At the MACE-MPA-0 (machine-learned potential) level, BeCo2Si [#225] shows a formation energy of -0.60 eV/atom.
According to PET-OMat-S (machine-learned potential), MgZn4SSe4 [#160] has a formation energy of -0.82 eV/atom.
According to r2SCAN, SnGeS2Se2 [#6] (remark: doubtful: it includes the strain energy of another functional's geometry) has a formation energy of -0.29 eV/atom.
At the r2SCAN level, Si2CGe [#160] (remark: doubtful: it includes the strain energy of another functional's geometry) shows a formation energy of 0.37 eV/atom.